Calculated properties

According to r2SCAN, trigonal TlPbGaF₆ [P312, No. 149] has a calculated band-gap energy of 4.6 eV.